compound & system & theory & remark & band position (harmonic approximation) [cm⁻¹] \\
\hline
amorphous InGaZnO4 with 6.9 OH per nm² & band of the C-C stretch of CH3 bonded to C (mixed with the rock of CH3 bonded to C; the 2nd highest in wavenumber of 3 such; one mode per cell) at the reacting site before the step O-H* + O-SiH2(NHtBu)* → (O)2SiH2* + tBuNH2 (earlier: SiH2(NHtBu)2 binds at O-H and loses NHtBu as tBuNH2), 1.2 nm² cell & rev-vdW-DF2 & such values missed their lab check in r2SCAN+rVV10; one small patch, and a learned potential made the glass & 894 \\